DFT (PBEsol) predicts that Fe2CoNi2 (Imm2) (remark: doubtful: it includes the strain energy of another functional's geometry) has an excess enthalpy over a mechanical mixture of Immm Fe2Ni3 and Immm Fe2Co3 of 23.97 meV atom⁻¹.